{"compound": "cubic BP", "system": "interstitial Au atom", "method": "DD-RSH-CAM", "r_min(Au–B), charge state q = +1 [Å]": 2.01, "r_min(Au–B), charge state q = 0 [Å]": 2.02, "r_min(Au–B), charge state q = -1 [Å]": 1.96}